First-principles data

orthorhombic La₄CoBiSb [No. 38] by DFT-r2SCAN => bulk modulus 47 GPa
rhombohedral BaNiCu₂ [No. 160] by DFT-PBEsol => bulk modulus 65 GPa
tetragonal AgCuIn₂Se₄ [No. 121] by DFT-PBEsol => bulk modulus 59 GPa
monoclinic InAlGaP₂As [No. 5] by DFT-r2SCAN => bulk modulus 77 GPa
tetragonal Ni₃B (trinickel boride) [No. 82] by DFT-PBEsol => bulk modulus 266 GPa
orthorhombic Sr₂In₃ [No. 43] by DFT-PBEsol => bulk modulus 35 GPa
rhombohedral Sn₂Si₄CGe₅ [No. 146] by DFT-PBEsol => bulk modulus 76 GPa
monoclinic ZnGe₂O₅ [No. 15] by MACE-MPA-0 (machine-learned potential) => bulk modulus 143 GPa